Computed values

formula  system  theory  remark  result
atomic I adsorbed on α-cristobalite SiO2(101) with 4.9 single silanols per nm²  coverage 0.61 per nm²  r²SCAN+rVV10  -  min. d(H···I), H-bond with surface O-H as the donor 2.69 Å
MeCHO adsorbed on β-Si3N4(0001) with 6.0 F and 6.0 NH per nm²  coverage 0.67 per nm², intact  r²SCAN+rVV10  -  min. d(H···O), H-bond with surface N-H as the donor 2.09 Å; maximum change in C–C bond length upon adsorption -0.009 Å; largest Δd(C-O) on adsorption 0.008 Å; largest Δd(C-H) on adsorption -0.004 Å
MeOH adsorbed on GaN(0001), with OH on three in four of the top Ga atoms and H2O on the rest  coverage 0.95 per nm², intact  r²SCAN+rVV10  the slab has an unscreened polarization field; the surface is metastable, as it has a lower form  shortest O-H···O hydrogen bond length, from the adsorbate's H to the acceptor 1.56 Å; largest Δd(O-H) on adsorption 0.049 Å; largest Δd(C-O) on adsorption 0.003 Å; largest Δd(C-H) on adsorption -0.002 Å
Mn2(CO)10 on hydroxylated α-Al2O3(0001) with 15.3 bridging OH per nm²  coverage 0.73 per nm², intact  r²SCAN+rVV10  -  shortest H···O hydrogen-bond distance (surface O-H donor) 2.23 Å
CO2 on TiN(111) terminated by a complete O layer in the following N positions, with H on one third of the O  coverage 1.08 per nm², intact  r²SCAN+rVV10  an idealized termination  shortest H···O hydrogen-bond distance (surface O-H donor) 2.04 Å; largest Δd(C-O) on adsorption 0.000 Å
EtSH adsorbed on 4H-SiC(0001), with one OH on each top Si atom  coverage 1.02 per nm², intact  r²SCAN+rVV10  an idealized termination  min. d(H···S), H-bond with surface O-H as the donor 2.52 Å
dicobalt hexacarbonyl tert-butylacetylene adsorbed on hydroxylated anatase TiO2(001), with 4.7 terminal OH per nm²  coverage 0.78 per nm², intact  r²SCAN+rVV10  the real surface's reconstruction is left out  shortest H···O hydrogen-bond distance (surface O-H donor) 2.10 Å; largest Δd(Co-C) on adsorption 0.015 Å